We ran r2SCAN on In2Pd3Pt4 [C2/m] and found that its plasma frequency is 4.67 eV, its rms Fermi velocity is 5.19 ×10⁵ m/s, its resistivity times mean free path is 12.7 ×10⁻¹⁶ Ω m², its lowest plasma frequency is 4.23 eV, its highest plasma frequency is 5.31 eV and its resistivity times mean free path along best axis is 10.7 ×10⁻¹⁶ Ω m². We ran r2SCAN on Ga3Mg [Pmm2] and found that its plasma frequency is 9.65 eV, its rms Fermi velocity is 13.1 ×10⁵ m/s, its resistivity times mean free path is 7.34 ×10⁻¹⁶ Ω m², its lowest plasma frequency is 8.58 eV, its highest plasma frequency is 10.27 eV and its resistivity times mean free path along best axis is 6.56 ×10⁻¹⁶ Ω m². When InS8Ta5 [C2/m] is calculated with r2SCAN, the plasma frequency is 2.37 eV, the rms Fermi velocity is 3.08 ×10⁵ m/s, the resistivity times mean free path is 30.4 ×10⁻¹⁶ Ω m², the lowest plasma frequency is 1.17 eV, the highest plasma frequency is 3.52 eV and the resistivity times mean free path along best axis is 15.8 ×10⁻¹⁶ Ω m². We ran r2SCAN on La4Ni2Hg3 [P2/m] and found that its plasma frequency is 3.35 eV, its rms Fermi velocity is 3.99 ×10⁵ m/s, its resistivity times mean free path is 18.6 ×10⁻¹⁶ Ω m², its lowest plasma frequency is 2.78 eV, its highest plasma frequency is 3.91 eV and its resistivity times mean free path along best axis is 14.2 ×10⁻¹⁶ Ω m². When Fe2Pd5Pt [Pbam] is calculated with r2SCAN, the plasma frequency is 5.05 eV, the rms Fermi velocity is 5.27 ×10⁵ m/s, the resistivity times mean free path is 13.6 ×10⁻¹⁶ Ω m², the lowest plasma frequency is 4.86 eV, the highest plasma frequency is 5.20 eV and the resistivity times mean free path along best axis is 12.7 ×10⁻¹⁶ Ω m². When In2La5Ni [Pbam] is calculated with r2SCAN, the plasma frequency is 1.89 eV, the rms Fermi velocity is 2.02 ×10⁵ m/s, the resistivity times mean free path is 30.0 ×10⁻¹⁶ Ω m², the lowest plasma frequency is 1.75 eV, the highest plasma frequency is 1.98 eV and the resistivity times mean free path along best axis is 26.9 ×10⁻¹⁶ Ω m². We ran r2SCAN on Ga7Zn5 [C2/m] and found that its plasma frequency is 6.94 eV, its rms Fermi velocity is 10.2 ×10⁵ m/s, its resistivity times mean free path is 11.2 ×10⁻¹⁶ Ω m², its lowest plasma frequency is 5.36 eV, its highest plasma frequency is 8.28 eV and its resistivity times mean free path along best axis is 7.89 ×10⁻¹⁶ Ω m². We ran r2SCAN on InPd8Sr3 [R3m] and found that its plasma frequency is 2.75 eV, its rms Fermi velocity is 3.91 ×10⁵ m/s, its resistivity times mean free path is 26.7 ×10⁻¹⁶ Ω m², its lowest plasma frequency is 2.43 eV, its highest plasma frequency is 2.89 eV and its resistivity times mean free path along best axis is 24.5 ×10⁻¹⁶ Ω m². When C4OTi5 [C2/m] is calculated with r2SCAN, the plasma frequency is 4.52 eV, the rms Fermi velocity is 5.08 ×10⁵ m/s, the resistivity times mean free path is 12.9 ×10⁻¹⁶ Ω m², the lowest plasma frequency is 4.23 eV, the highest plasma frequency is 4.74 eV and the resistivity times mean free path along best axis is 11.6 ×10⁻¹⁶ Ω m². When Ag5AuZn4 [C2/m] is calculated with r2SCAN, the plasma frequency is 6.03 eV, the rms Fermi velocity is 9.80 ×10⁵ m/s, the resistivity times mean free path is 14.0 ×10⁻¹⁶ Ω m², the lowest plasma frequency is 5.70 eV, the highest plasma frequency is 6.33 eV and the resistivity times mean free path along best axis is 12.0 ×10⁻¹⁶ Ω m². When Fe3Ni12Ru [P4/mmm] is calculated with r2SCAN, the plasma frequency is 5.60 eV, the rms Fermi velocity is 4.37 ×10⁵ m/s, the resistivity times mean free path is 9.35 ×10⁻¹⁶ Ω m², the lowest plasma frequency is 5.40 eV, the highest plasma frequency is 5.70 eV and the resistivity times mean free path along best axis is 8.86 ×10⁻¹⁶ Ω m². When Ba3HfO9Sc2 [P-3m1] is calculated with r2SCAN, the plasma frequency is 1.76 eV, the rms Fermi velocity is 1.88 ×10⁵ m/s, the resistivity times mean free path is 31.6 ×10⁻¹⁶ Ω m², the lowest plasma frequency is 1.38 eV, the highest plasma frequency is 1.92 eV and the resistivity times mean free path along best axis is 27.1 ×10⁻¹⁶ Ω m².